DFT results

AuI₄Rb₅ in I4/mmm (+0.5% biaxial strain in the (001) plane) was studied in GGA-PBEsol, where its V/N equals 47.6 A^3/atom.

Within GGA-PBEsol, AlMgPt₂Sc in I4̄m2 is found to have a V/N of 17.6 A^3/atom.

WNb2CN2 in Amm2 was studied in GGA-PBEsol (remark: doubtful), where its electron-phonon resistivity at 300 K equals 31.3 μΩ-cm.

Within PET-OMat-S (machine-learned potential), BeCdHgSe₃ in P3m1 is found to have a V/N of 25.8 A^3/atom.

Bi₂Se₂Te in C2/m was studied in r2SCAN+D3(BJ), where its formation enthalpy equals -0.39 eV per atom. Experimentally, Bi2Se2Te (R-3m) has a formation enthalpy of -128 kJ/mol, or -0.265 eV/atom.

YGa3N4 in Pmm2 was studied in r²SCAN, where its ρ_calc equals 5.720 g/cm^3, its mean nearest-neighbour distance equals 1.988 Å, its lattice constant a equals 3.313 Å, its cell parameter along the b axis equals 6.786 Å, its lattice parameter c equals 4.573 Å and its average nearest-neighbor distance at the 4-coordinate Y site equals 2.218 Å.

Within TM, ordered Mg₀.₇₅Zn₀.₂₅O in C2/m is found to have a calculated direct gap E_g,dir of 3.751 eV.

Within GGA-PBEsol, ordered In₀.₆Al₀.₄As in I4̄m2 (on the lattice of In3Al2P5) (remark: without LO-TO splitting) is found to have a maximum zone-center phonon frequency (no LO-TO splitting) of 389 cm-1.

Within WC, ordered K₀.₇₅Rb₀.₂₅Cl in Cmmm is found to have a calculated band gap E_g of 5.04 eV.

C₂Mo₂TaV in Cm was studied in HSE, where its density of electronic states g(E) within roughly 0.2 eV on either side of the Fermi level equals 0.394 states/eV per atom.

Within HSE, Ir₂RhV in P4/mmm (+2% biaxial strain in the (110) plane, other dimensions held) is found to have a softest optical mode frequency at q = 0 (negative if unstable) of 15.60 cm-1.

Within LDA, PbTe in P63/mmc (-0.8% uniaxial strain along [11-20]) (remark: doubtful: the smearing may have much effect on the result) is found to have a softest optical mode frequency at q = 0 (negative if unstable) of 44.85 cm-1.